Computed values

Within r2SCAN+rVV10, orthorhombic PdNiCo$_6$ (Pmn2$_1$) (2/2 SL) is found to have a computed band gap of 0.00 eV. Cd3HgSeSTe2 (P3m1) ((1+1) SL) was studied in PBEsol, where its density equals 6.177 g/cm³, its mean distance to the nearest neighbour equals 2.648 Å, its lattice constant a equals 4.408 Å, its lattice constant c equals 14.45 Å, its mean distance from Se to its 4 nearest neighbours equals 2.664 Å and its mean distance from S to its 4 nearest neighbours equals 2.598 Å. Within PET-MAD-S 1.6 (machine-learned potential), CdHgS2 (Pmn21) is found to have a volume of 25.8 Å³ per atom. rhombohedral B$_4$AsPSb$_2$ (R3m) (1/1 SL) was studied in PBEsol, where its electron effective mass equals 0.32 electron masses.